Simulation summary

[rev-vdW-DF2] reaction SiCl* + H* → HCl* + Si* on Si-terminated MnP-type RhSi(011) (axes b < a < c) (remark: this method missed its lab check): E_act vs. separately adsorbed reactants = 1.38 eV
[PBEsol] polar o-HfO₂ with 3.12% of the cations replaced by Ce, 0 GPa, one Hf₃₁CeO₆₄ quasirandom supercell, spatially uniform +P to −P switching, cross-plane oxygen motion through Pbcm (remark: the same calculation in r2SCAN+rVV10 missed its lab check; real films switch at far lower fields): intrinsic Ec from the steepest slope of the path (forward) = 17.5 MV/cm, intrinsic coercive field from the maximum slope of the switching path, backward = 17.5 MV/cm
[ωB97M-V//r2SCAN+rVV10] amorphous HfO2 with 6.7 OH per nm², inhibitor layer of hexamethyldisilazane (bound by SiMe3(NHSiMe3) + H* → SiC3H9* + SiC3H11N), 1.19 nm² cell (remark: r2SCAN+rVV10 missed its lab check on layers' densities and losses; one patch of a glass that a learned potential made; this layer may not form): saturation coverage, until sites run out or further molecules gain over 0.5 eV less than the first = 3.3 molecules per nm²
[optB88-vdW//rev-vdW-DF2] the reaction NO* → N* + O* on Al/Ir-terminated IrAl(110) (remark: not checked against measurements): energy change of the surface reaction, each species adsorbed on its own = -1.93 eV
[HSE06 on r2SCAN geometries] InGaZnO₄ with an amorphous structure, O atom (bonded to 1 In, 1 Ga and 2 Zn at 1.82 to 2.20 Å), quenched, defect-free, sample ID 7 (remark: such values missed their lab check; a learned potential made the glass): nuclear quadrupole coupling constant C_Q of ¹⁷O = 3.41 MHz
[r2SCAN + harmonic transition-state theory] a regular O atom near the interface of amorphous HfO2 on amorphous In2O3, 6.5 Å into the amorphous In2O3 from interface 1, total charge +1, reaction: O-H → H on another O, sought towards the channel's middle (remark: one path at one site in one model; may include a change elsewhere in the stack; the products have a lower arrangement; only H's modes are counted; no tunnelling; not checked against measurements): kH/kD for the reverse reaction at 125 °C = 3.8, kH/kD for the reverse reaction at 400 °C = 2.4
[HSE06] 4H-SiC, silicon-site magnesium, 4H polytype, charge -1, spin 1/2, on the quasi-cubic site of Si, about Cs symmetry, nucleus: C with 3 Si at 1.82 to 1.83 Å and 1 Mg at 2.08 Å, 3.45 Å from the atom with the most spin, mean of 2 alike: ¹³C Fermi contact term a = 6.08 MHz, dipolar part of the ¹³C hyperfine interaction, (A∥ − A_iso)/2 = 6.73 MHz, integrated spin magnetization in the atom's Voronoi volume = 0.064 electrons, spin-up minus spin-down s occupation in the atom's PAW sphere = 0.002 electrons, Np↑ − Np↓ in the atom's PAW sphere = 0.037 electrons
[ωB97M-V//r2SCAN+rVV10] fluorinated α-phase Al₂O₃(0001) with 15.3 F per square nanometre, ligand transfer F* + Al(CH3)3 → CH3* + AlF(CH3)2, which hands CH3 to a top Al atom (originally bonded to 3 O and 3 F), 1.37 nm² surface cell (remark: not checked against measurements): adsorption energy of the reactant in the initial state, negative when bound = -0.43 eV, overall reaction energy for the lowest-energy surface structure found, separated reactants to separated products = 0.79 eV
[RPBE ΔSCF on r2SCAN+rVV10 geometries] clean (001) face of TiSi₂ in the C54 structure, F atom (bonded to N; one of 3 alike) of intact adsorbed NF3, adsorption density 0.64 nm⁻² (remark: its lab check passed, but had no case like this; the thin slab distorts; the surface is metastable, as it has a lower form; at best metastable, as a reacted form is lower): EB(F 1s) (EF = 0, calibrated to one experimental line) = 686.62 eV
[PBEsol on r2SCAN+rVV10 geometries] vacuum-separated ZrO₂ (011) slab containing 8 cation layers and constructed from the monoclinic structure (space group P21/c), with 1 adsorbed H₂O per face in a 38 Å² surface unit cell (remark: the same calculation in r2SCAN+rVV10 missed its lab check): surface energy (mean of both faces, relative to the crystal and free H2O at 0 K) = 0.65 J m⁻², ΔE_ads per H₂O vs. the bare slab (exothermic if negative) = -1.982 eV
[PBEsol ΔSCF on r2SCAN+rVV10 geometries] hydroxylated (0001) slab of wurtzite ZnO (bridging OH: 5.6 nm⁻²), O atom (in ClMoO2; bonded to Mo, and to Zn of the surface) of the adsorbed product of the step O-H* + MoO2Cl2 → O-MoO2Cl* + HCl, adsorption density 0.92 nm⁻² (remark: not checked against measurements; the slab has an unscreened polarization field; the product may have lower forms; less sure, as electrons probably drifted into a level that the hole pulls down): ΔEB(O 1s) relative to Mo-bonded O in MoO₂Cl₂ gas = -4.75 eV
[r2SCAN+rVV10] isolated Ag atom on free-standing monolayer 1H-MoS₂ containing a tilt grain boundary of misorientation angle 21.8° made of 5- and 7-membered rings with S-S homoelemental bonds (remark: not checked against measurements; the path didn't fully converge; assumes that the spin changes freely): activation energy for penetration of the sheet from the site where it lands = 1.09 eV
[r2SCAN] Co substituting for Ru at the Σ5 (310)[001] symmetric tilt grain boundary in CsCl-type RuAl, 3.55 solute atoms per nm²: min. Co-Al interatomic distance, d_min = 2.34 angstrom, min. Co-Ru interatomic distance, d_min = 2.49 angstrom, minimum Co–Co separation = 2.98 angstrom, net Bader charge of the Co solute atom = -0.28 e, expansion normal to the boundary relative to the clean boundary = -0.09 angstrom, μ(Co solute) = 1.85 μ_B
[ωB97M(2)//PBE0-D3(BJ)] gas-phase reaction AlH2Cl → AlH2 + Cl (remark: not checked against measurements): BDE_298 = 502.4 kJ/mol
[PBEsol] polar orthorhombic (Pca21) HfO₂ with Lu on 6.25% of the cation sites and Ta on 6.25% of the cation sites, fully relaxed, single Hf₂₈Lu₂Ta₂O₆₄ SQS (remark: not checked against measurements): mean high-frequency relative permittivity = 5.18
[RPBE//rev-vdW-DF2] reaction Al(C2H5)3* → Al(C2H5)2* + C2H5* on Al/Ni-terminated NiAl(110) precovered with 4.3 CO per nm², surface cell area 0.94 nm²: Ea,app (from the gas-phase reactant) = 0.91 eV, transition-state destabilisation relative to the clean surface, both energies referenced to the gas (positive = less stable) = 0.48 eV
[r2SCAN-D4//PBE0-D3(BJ)] gas-phase reaction BiH2(OEt) → BiH2(OH) + C2H4 (remark: not checked against measurements): one-step enthalpic barrier at 298 K = 223.1 kJ/mol
[r2SCAN] Zn_Sc at the Σ5 (210)[001] STGB in L1₂ Al₃Sc, substituted for Sc where the boundary is most open, one solute atom per 1.12 nm² of grain boundary (remark: not checked against measurements; the solute relaxes over 1 Å off that site): segregation energy from substitutional solution in the Al₃Sc bulk (negative when the solute is bound) = -0.68 eV
[PBE0-D3(BJ)//ωB97X-D3(BJ)] ClF₃ + F⁺ + 2e⁻ channel in the electron ionization of gas-phase ClF₄ (remark: not checked against measurements): reaction threshold energy from thermochemistry at 0 K = 18.17 eV
[HISS] oxygen vacancy (V_O) in amorphous gallium zinc oxide with Ga:Zn = 1:5, 150-atom cell, configuration 1, Fermi energy at the conduction band edge, ½O₂ reference (remark: a learned potential made the glass; not checked against measurements): defect formation energy at the lowest-energy site, q = 0 = 3.68 eV
[B2GP-PLYP-D3(BJ)//ωB97X-D3(BJ)] the gas-phase dissociative electron attachment e⁻ + InCl3(NMe3) → InCl2(NMe3) + Cl⁻ (remark: not checked against measurements): reaction threshold energy from thermochemistry at 0 K = 0.55 eV
[scalar-relativistic r2SCAN] an isolated pair of neutral C and Cd atoms, lowest electronic state found, the interaction energy over the bare nuclei's repulsion (remark: not checked against measurements): φ(r = 1.6 Å) = 0.000665, φ(r = 1.8 Å) = -0.000163, φ(r = 2 Å) = -0.000531
[RPBE] Ta on the Si site at the (112)[11̄0] symmetric tilt grain boundary in C11b MoSi₂, 0.82 nm² per solute atom (remark: not checked against measurements; the solute relaxes over 1 Å off that site): solute segregation energy to the energetically preferred site from a substitutional site in bulk MoSi₂ (negative if bound) = -2.09 eV
[RPBE//rev-vdW-DF2] reaction Ti(N(CH3)2)* + H* → Ti* + HN(CH3)2* on Al-terminated γ-TiAl(110) (remark: the saddle is only one stage's, and another may be higher; DFT didn't follow the whole path): E_act vs. separately adsorbed reactants = 1.15 eV
[DD-PBE0 on r2SCAN+rVV10 geometries] perovskite phase of LaAlO₃, biaxially strained (111) film, ε = +2%, space group R3̄c (remark: not checked against measurements): calculated band gap = 5.78 eV
[r2SCAN+rVV10] a-Si:H with 10 at.% H (H₁₂Si₁₀₈ model), reaction Si-Si + H2 → Si-H + H-Si of one molecule with one Si-Si bond, at one 2.34 Å bond picked for a low transition state, with the attacked Si bonded to 4 Si, and the leaving Si to 4 Si at angles of 93°, 104° and 139° to the bond, in the product (remark: a learned potential made the glass): Si···Si separation between the attacked centre and the departing atom = 3.12 angstrom, distance of the molecule's attacking hydrogen atom from the attacked silicon atom = 1.50 angstrom, interatomic distance between the reacting molecule's attacking H and the migrating H = 2.28 angstrom, distance between the leaving Si and the transferred H = 1.49 angstrom
[r2SCAN] a-In–Ga–Zn–O with cation ratio In:Ga:Zn = 2:3:1, Ga atom (bonded to 5 O; to 4 O without the defect; 3.61 Å from the defect) at interstitial H (charge +1; as a hydroxyl; nearest metals Ga at 2.4 Å, Ga at 2.5 Å, Ga at 2.8 Å, Ga at 2.8 Å and In at 3.2 Å) (remark: such values missed their lab check; a learned potential made the glass): NQCC C_Q for Ga-71 = -23.4 MHz, asymmetry parameter of the nuclear quadrupole interaction = 0.67
[transition-state theory on rev-vdW-DF2//r2SCAN+rVV10] clean Cu(111) surface, reaction [C4H9S]* + Hf(NEtMe)4 → NEtMe* + [C4H9S]Hf(NEtMe)3* (Hf(NEtMe)4 = tetrakis(ethylmethylamido)hafnium) at a full inhibitor layer of butanethiol (bound by BuSH → C4H9S* + ½ H2; 6.1 per nm²), less one molecule per cell,, lateral cell area 1.48 nm², under 10 Pa of gas (remark: not checked against measurements; a higher saddle may lie on the way; a surface atom is drawn up, over an unknown barrier; an inhibitor lifts off the surface, over an unknown barrier; an unconfirmed saddle; with estimated vibrations): log10 of the first-order rate constant for reaction of the adsorbed species, in s⁻¹, at 250 °C = -7.5
[r2SCAN] a-In–Ga–Zn–O with cation ratio In:Ga:Zn = 10:1:1, O atom (bonded to 3 In and 1 Ga; 3.81 Å from the defect) at interstitial H (charge -1; as a hydroxyl; nearest metals Ga at 2.4 Å, In at 2.4 Å, Zn at 2.6 Å, In at 2.8 Å and In at 3.1 Å) (remark: not checked against measurements; a learned potential made the glass; metals trap two of the electrons, and in HSE06 such forms are almost never as stable as charge +1; includes a lasting rearrangement of the glass; without the cell's charged background, about 0.2 eV higher per unit of positive charge; with the core hole its sign may differ): O 1s binding energy shift without final-state effects, relative to the O average in the defect-free film = 0.25 eV, O 1s BE shift (initial state only, same atom, defective minus pristine) = 0.19 eV
[PBE0-D3(BJ)//ωB97X-D3(BJ)] electron-impact ion-pair formation from gas-phase InCl(NH₂)₂ giving In(NH₂)₂⁺ and Cl⁻ (remark: not checked against measurements): reaction threshold energy from thermochemistry at 0 K = 7.12 eV
[HSE06] Si, interstitial zirconium atom, total magnetization (μB): 2 for q = +2, 3 for q = +1 (remark: the spin is unsure; such energies were too low in their lab check): Eem^vert (e⁻ capture, initial q = +2) = 0.80 eV, optical ionization energy (vertical) for electron detrapping from charge +1 = 0.95 eV, vertical emission energy for radiative hole capture at charge state +1 = 0.19 eV, E_opt (vertical), hole photoionization to the valence band from charge +2 = 0.34 eV
[harmonic transition-state theory on rev-vdW-DF2] elementary step CH₃CH(CH₂)NC(CH₂)NC(CH₃)CH₃* → CH₃CH(CH₂)NC(CH₂)N* + CH₃CCH₃* on NiSi(111) with mixed Ni/Si termination (remark: this method missed its lab check on barriers; the surface itself rearranges): log10 of the rate constant of the forward reaction in s⁻¹ at 200 °C = 5.9, log10 of the rate constant of the forward reaction in s⁻¹ at 300 °C = 7.5, log10 of the rate constant of the forward reaction in s⁻¹ at 400 °C = 8.7